Crystal  Symmetry  Case  Method  Remark  Result
clean AlN(10$\bar{1}$0) slab  -  Si atom (in C4H13N2Si; bonded to H and 2 N, and to N of the surface) of reacted SiH(NMe2)3 (split into C4H13N2Si (on Al and N) and C2H6N (on Al)), coverage 1.08 per nm²  HSE06 ΔSCF on r²SCAN+rVV10 geometries  its lab check passed, but had no case like this; other products may be lower  binding energy E$_{b}$ of the silicon 2p3/2 level with respect to the vacuum level of the surface without adsorbates (calibrated to one measured line) 106.43 eV
Al$_{2}$Ti  No. 65  titanium vacancy, with the a axis shorter than b  RPBE + dilute-defect thermodynamics with r²SCAN vibrations  the same calculation in r2SCAN missed its lab check on diffusion in compounds  base-10 logarithm of the equilibrium number of defects per lattice site at 400 °C in the stoichiometric compound -9.3; log10 of the equilibrium defect site fraction (per lattice site) at 400 °C, 0.2 at.% Al excess -5.9; log10 of the equilibrium defect site fraction (per lattice site) at 400 °C, 0.2 at.% Ti excess -12.7
hydroxylated ($\bar{1}$11)-oriented monoclinic HfO$_{2}$ surface with 2.3 × 10¹⁴ terminal and 2.3 × 10¹⁴ bridging OH per cm²  -  band of the bend of OH bonded to two Hf (the highest in wavenumber of 5 such; one mode per cell) at the reacting site after the step O-HfCl3* + H2O → O-HfCl2(OH)* + HCl (earlier: HfCl4 binds at O-H and loses Cl as HCl), 1.3 nm² cell  GGA-PBEsol  not checked against measurements; the product may have lower forms; rough, from few k-points  IR band intensity per simulation cell (sum over both field directions parallel to the surface) 130 km/mol
amorphous Al$_{2}$O$_{3}$ surface with an OH density of 7.2 nm⁻²  -  MoCl5 adsorbed on a full inhibitor layer of ethanethiol (bound by EtSH + OH* → C2H5S* + H2O; 4.5 per nm²), 1.11 nm² cell  transition-state theory on r²SCAN+rVV10  not checked against measurements; one patch of a glass that a learned potential made; the slab has a lower form; with estimated vibrations  Arrhenius E$_{des}$ for intact molecular desorption at 400 °C 1.09 eV; log10(ν$_{des}$ / s⁻¹) for desorption of the intact molecule at 400 °C 19.4; lg(k$_{des}$/s⁻¹), molecular desorption, T = 250 °C 8.9; lg(k$_{des}$/s⁻¹), molecular desorption, T = 400 °C 11.3; lg(k$_{des}$/s⁻¹), molecular desorption, T = 550 °C 12.7
Co(CH$_{2}$CHCH$_{2}$)(CO)$_{2}$* dissociation into Co(CO)$_{2}$* and CH$_{2}$CHCH$_{2}$* on Co(0001)  -  -  RPBE//rev-vdW-DF2  this method puts whole depositions too far uphill  ΔE$_{r}$ (each adsorbed species calculated separately) -0.09 eV
bare tungsten(110)  -  reaction [C4H3N]H* + HfCp(NMe2)3 → [C4H3N]Hf(C5H5)(NMe2)2* + HNMe2 (HfCp(NMe2)3 = (cyclopentadienyl)tris(dimethylamido)hafnium) at a full inhibitor layer of pyrrole (bound by pyrrole → C4H4N* + ½ H2; 4.7 per nm²), 1.48 nm² cell, gas at 10 Pa  transition-state theory on rev-vdW-DF2//r²SCAN+rVV10  not checked against measurements; an unconfirmed saddle; with estimated vibrations  Arrhenius parameter E$_{a}$ for the rate constant from the adsorbed state at 250 °C 1.37 eV; log10 of the rate constant from the adsorbed state in s⁻¹ at 250 °C -5.0; log10(k$_{rev}$/s⁻¹) at 250 °C 10.7; log10 of the reaction probability per impingement at T = 250 °C -16.2
gaseous GeCl3(hmds)  -  hmds: bis(trimethylsilyl)amido  PBE0-D3(BJ)  -  electric dipole moment 3.14 D; E(HOMO) -7.59 eV; calculated HOMO–LUMO gap 6.07 eV; zero-point vibrational correction 615.6 kJ mol⁻¹; absolute entropy at 298 K (standard state) 641 J/(mol K); ω of the strongest IR band (harmonic) 916 1/cm
rutile GeO2  P42/mnm  interstitial H, in its lowest form at each charge  HSE  not checked against measurements  hydrostatic strain-induced shift in formation energy for charge state q = +1 at ΔV/V = -1.5%, with E$_{F}$ at the valence band maximum 70 meV; hydrostatic strain-induced shift in formation energy for charge state q = +1 at ΔV/V = +1.5%, with E$_{F}$ at the valence band maximum -71 meV; strain-induced shift in formation energy under -2% in-plane biaxial strain on (001), q = +1, E$_{F}$ = E$_{VBM}$ 126 meV; strain-induced shift in formation energy under +2% in-plane biaxial strain on (001), q = +1, E$_{F}$ = E$_{VBM}$ -162 meV; change in defect formation energy at -1% strain under uniaxial stress along [100] for charge state +1, most favorable orientation, Fermi level at the VBM -28 meV; change in defect formation energy at +1% strain under uniaxial stress along [100] for charge state +1, most favorable orientation, Fermi level at the VBM -65 meV